First-principles data

Compound, Symmetry, System, Functional, Remark, Result
hydroxylated m-HfO₂(1̄11) with terminal and bridging OH coverages of 2.3 and 2.3 nm⁻², -, "C atom (in C9H16HfN2; bonded to 2 H, N and Hf) of the adsorbed product of the step O-Hf(C5H5)(NMe2)2* + O → O-Hf(C5H5)(NMe2)(NMeCH2)* + OH (earlier: HfCp(NMe2)3 binds at O-H and loses NMe2 as HNMe2), areal coverage of 0.76 per square nanometer", HSE06 ΔSCF on r2SCAN+rVV10 geometries, not checked against measurements; the product may have lower forms, carbon 1s binding energy relative to that of C bonded to 3 H and one N in cyclopentadienyl tris(dimethylamino)hafnium vapour -1.10 eV
α-cristobalite SiO2(101) with 4.9 single silanols per nm², -, "C atom (in C9H22N3, which has no bond to the surface; bonded to H, N and 2 C; one of 2 alike) of reacted N,N'-diisopropyl-N'',N''-dimethylguanidine (turned into C9H22N3 (with H from the slab, with no bond to the surface)), coverage 0.61 per nm²", r2SCAN ΔSCF on r2SCAN+rVV10 geometries, not checked against measurements; other products may be lower, "core-level C 1s binding-energy shift (relative to C bonded to H, N and 2 C in gaseous Hguan, a mean over 2 such atoms) 1.00 eV; initial-state part of the C 1s shift (relative to C bonded to H, N and 2 C in gaseous Hguan, a mean over 2 such atoms) 1.51 eV; final-state (screening) part of the C 1s shift (relative to C bonded to H, N and 2 C in gaseous Hguan, a mean over 2 such atoms) -0.51 eV"
clean (100)-oriented MgO surface, -, "C atom (bonded to 3 H and C; one of 4 alike) of intact adsorbed Hf(NEtMe)4, areal coverage of 0.71 per square nanometer", r2SCAN ΔSCF on r2SCAN+rVV10 geometries, not checked against measurements, "C 1s photoelectron peak shift on the binding-energy scale, taking C bonded to 3 H and one C in vapor-phase TEMAH as zero -0.83 eV; ΔE_IS(C 1s) vs. C bonded to 3 H and C in gaseous Hf(NEtMe)4 0.09 eV; final-state effect on the carbon 1s binding-energy shift relative to carbon bonded to 3 H and C in gas-phase Hf(NEtMe)4 -0.92 eV"
bare Co(0001) surface, -, "C atom (bonded to H and 2 C) of intact adsorbed PhSH, areal coverage of 1.19 per square nanometer", RPBE ΔSCF on r2SCAN+rVV10 geometries, "not checked against measurements; at best metastable, as a reacted form is lower", "core-level C 1s binding-energy shift (relative to C bonded to H and 2 C in gaseous PhSH, 1.39 and 1.39 Å from its heavy neighbours, after adding the adsorbate-free surface's work function) -0.54 eV"
pristine (010) facet of Pnma NiSi (smallest lattice constant b), -, "C atom (bonded to 3 H and N; one of 8 alike) of intact adsorbed Sn(NMe2)4, areal coverage of 0.44 per square nanometer", RPBE ΔSCF on r2SCAN+rVV10 geometries, "not checked against measurements; the thin slab distorts; the surface is metastable, as it has a lower form; at best metastable, as a reacted form is lower; a charge-transfer final state, so the main line may lie higher", work-function-corrected C 1s binding energy shift (adsorbate-free surface Φ added) from C bonded to 3 H and N in tetrakis(dimethylamido)tin(IV) vapour -1.13 eV
"Cl/Si₀.₅Ge₀.₅(100)-(2×1) with two Cl per dimer, one on each atom", -, "C atom (in C6H16NSi; bonded to 3 H and C; one of 4 alike) of reacted SiH3(NiPr2) (split into C6H16ClNSi (with Cl from the slab, with no bond to the surface) and H (on Ge)), areal coverage of 0.82 per square nanometer", r2SCAN ΔSCF on r2SCAN+rVV10 geometries, not checked against measurements; one random arrangement of the alloy; other products may be lower, C 1s XPS chemical shift referenced to the C atom bonded to C and 3 H in the free SiH₃(NiPr₂) molecule -0.68 eV; initial-state contribution to the C 1s core-level shift relative to C bonded to 3 H and C in gas-phase SiH₃(NiPr₂) 0.42 eV; final-state contribution to the C 1s core-level shift relative to C bonded to 3 H and C in gas-phase SiH₃(NiPr₂) -1.10 eV
a-Al₂O₃ functionalized with OH at 7.2 groups/nm², -, "C atom (in a molecule with no bond to the surface; bonded to 3 H and C; one of 3 alike) of intact adsorbed (2,4-dimethylpentadienyl)(ethylcyclopentadienyl)ruthenium, areal coverage of 0.90 per square nanometer", PBEsol ΔSCF on r2SCAN+rVV10 geometries, "not checked against measurements; one small patch, and a learned potential made the glass; the surface is metastable, as it has a lower form", "core-level C 1s binding-energy shift (relative to C bonded to 3 H and C in gaseous Ru(EtCp)(dmpd), C-C 1.50 Å) -0.54 eV"
"fluorinated wurtzite ZnO(10-10), with 11.9 F per nm²", -, "C atom (bonded to H and 2 C; one of 3 alike) of intact adsorbed pyridine, coverage 0.75 per nm²", r2SCAN ΔSCF on r2SCAN+rVV10 geometries, "not checked against measurements; the surface is metastable, as it has a lower form; a bond of the surface opens", "shift in C 1s binding energy relative to C with H and 2 C neighbours in gas-phase pyridine, averaged over 3 such atoms 0.95 eV; initial-state part of the C 1s shift (relative to C bonded to H and 2 C in gaseous pyridine, a mean over 3 such atoms) 1.88 eV; final-state (screening) part of the C 1s shift (relative to C bonded to H and 2 C in gaseous pyridine, a mean over 3 such atoms) -0.93 eV"
bare Ni(111), -, "C atom (in C2H5S; bonded to 3 H and C) of reacted EtSH (split into C2H5S (on Ni) and H (on Ni)), coverage 1.20 per nm²", RPBE ΔSCF on r2SCAN+rVV10 geometries, not checked against measurements; other products may be lower; the hole is probably overscreened in this small cell, "core-level C 1s binding-energy shift (relative to C bonded to 3 H and C in gaseous EtSH, after adding the adsorbate-free surface's work function) -1.10 eV"
4H-SiC, #186, "F_C-Si_C, 4H polytype, charge +1, on the C site with 4 Si at 1.89 Å, atom: C with 4 Si at 1.86 to 1.92 Å, 3.2 Å from the defect", PBEsol ΔSCF on r2SCAN geometries, such values missed their lab check, C 1s binding energy shift with respect to the corresponding site in the pristine bulk 0.82 eV; C 1s XPS chemical shift vs. the mean of all carbon sites in the defect-free crystal 0.79 eV
bare Cu2O(111), -, "C atom (in C3H9Si; bonded to 3 H and Si; one of 3 alike) of reacted SiHMe3 (split into C3H9Si (on O) and OH (with O from the slab, with no bond to the surface)), coverage 0.81 per nm²", r2SCAN ΔSCF on r2SCAN+rVV10 geometries, "not checked against measurements; another termination may be more stable; the surface is metastable, as it has a lower form; includes a rearrangement of the slab; other products may be lower", core-level C 1s binding-energy shift (relative to C bonded to 3 H and Si in gaseous SiHMe3) -0.46 eV; initial-state part of the C 1s shift (relative to C bonded to 3 H and Si in gaseous SiHMe3) 0.96 eV; final-state (screening) part of the C 1s shift (relative to C bonded to 3 H and Si in gaseous SiHMe3) -1.42 eV
hydroxyl-covered monoclinic ZrO₂(1̄11) with a bridging OH density of 4.5 × 10¹⁴ cm⁻², -, "C atom (bonded to H and 3 F) of intact adsorbed CHF3, areal coverage of 0.75 per square nanometer", PBEsol ΔSCF on r2SCAN+rVV10 geometries, "not checked against measurements; less sure, as electrons probably drifted into a level that the hole pulls down", C 1s XPS chemical shift with respect to C bound to H and 3 F in gas-phase CHF₃ -1.59 eV